Computed values

r2SCAN+rVV10 predicts that the reaction HfCpCl3 → Hf(C5H5)Cl2* + Cl* (HfCpCl3 = trichloro(cyclopentadienyl)hafnium) on amorphous HfO2 with 6.7 OH per nm² (1.19 nm² cell) (remark: not checked against measurements; one patch of a glass that a learned potential made) has a reaction energy before product desorption, relative to the separated reactants of -2.12 eV.